Crystal  Case  Theory  Remark  Result
Ge diffusion along the Ru(0001)/Ti-terminated TiN(111) coincidence interface  surface cell ratio 16:13, misorientation 13.9°, ε1 = 0.3% and ε2 = 0.3% in TiN  DFT (PBEsol)  the same calculation in r2SCAN missed its lab check; an idealized interface  energy barrier for migration along [21̄1̄0] of the pair formed by Ge on a Ru site and a Ru vacancy 2.31 eV; energy barrier for migration along [011̄0] of the pair formed by Ge on a Ru site and a Ru vacancy 2.31 eV
non-crystalline In-Ga oxide of metal composition In:Ga = 2:1  O atom (bonded to 4 In; 3.99 Å from the defect) at an O vacancy (charge 0; the missing O was bonded to 2 In and 1 Ga; nearest metals Ga at 1.6 Å, In at 1.9 Å, In at 2.6 Å, Ga at 3.1 Å and In at 3.6 Å)  LAK on r2SCAN geometries  such values missed their lab check; a learned potential made the glass  ¹⁷O C_Q 2.78 MHz
single Cl-for-O substitution in an amorphous oxide with cation composition In:Ga:Zn = 3:1:1  O site originally coordinated by four In atoms at 2.10, 2.18, 2.23 and 2.40 Å  HSE06 hybrid DFT  a learned potential made the glass; not checked against measurements; one site in one model; includes a lasting rearrangement of the glass  Fermi level, counted upwards from the conduction band minimum, at which the ion takes two electrons and parts into a neutral O vacancy and a distant ion (charge +1) 1.42 eV
amorphous Y2Si2O7  one H2O molecule, at one cell's lowest site, centred 2.55 Å from the nearest atom of the undisturbed glass, closest contact H to O 1.66 Å  rev-vdW-DF2 on r2SCAN+rVV10 geometries  not checked against measurements; a learned potential made the glass; for the intact gas, which may also react with the glass  solution energy (relative to the free gas, negative if bound) -1.06 eV